First-principles data

AM05 run on ScCuAl2 in No. 123 finished: computed band gap = 0.00 eV